DFT results

C54 TiSi2, +1.2% uniaxial strain along [001] by HSE06 → N(E) within ~0.2 eV of EF 0.301 states/eV per atom
Mo7Cu (P4/mmm), on the lattice of Mo7Ag by r2SCAN → N(E) within ~0.2 eV of EF 0.873 states/eV per atom